DFT results

CuPbAsO4 in P-1, neutral O interstitial, 28-atom cell by r²SCAN+rVV10 => M_tot per cell 2 μ_B, largest single-site spin moment (m_max) 0.603 μ_B
Cu₂ZnI₄ in I-42m, Cd_Cu center, 1/10 substitution by LDA+U (remark: doubtful: the moment doesn't fit the electron count, so bands are partly filled on this k-mesh) => M_tot per cell 0.747 μ_B, largest single-site spin moment (m_max) 0.199 μ_B